First-principles data

Compound, Case, Theory, "Closest Hf···W contact, Hf of the molecule to W of the surface [Å]", "Closest O···W contact, O of the molecule to W of the surface [Å]", Largest relative Hf–O bond length change (elongation) in the adsorbed molecule [%], net charge of the adsorbed molecule by Bader charge analysis [e]
bare W(110), "(cyclopentadienyl)trimethoxohafnium adsorbed, 1.13 nm² cell", r2SCAN+rVV10, 2.79, 2.05, 14, -0.52